formula	space group	method	theoretical band gap [eV]
Li4RhO4	P-1	HSE06	1.65
LiHI	Immm	r²SCAN+rVV10	5.11
FrHgCmSe3	Cmcm	r²SCAN+rVV10	1.71
BiCdVO5	Pna21	HSE06	3.93
ammonium trifluoroberyllate	P21/c	HSE06	9.19
Cl4CsRbTl2	P2/m	HSE06	4.26
CaNi7O12	Im-3	HSE06	0.00
Bi2NbRh2Sc	Pmn21	HSE06	0.94
pyroxmangite (manganese metasilicate)	P-1	HSE06	4.22
O13Pb4Sb3V	Cm	HSE06	0.94
ferrielectric CIPS	-	HSE06	2.68
NaH2AsO4·H2O	P212121	HSE06	6.13